* A15-type V3Ge: LDA density of states within about 0.2 eV of the Fermi level 1.563 states/eV per atom
* rhombohedral BiSbTe3 (R3m, rhombohedral), +6.75% shear deformation between [11-20] and [1-100]: PBE+D3(BJ) energy relative to the unstrained cell 13.66 meV/atom, shear stress 1.971 GPa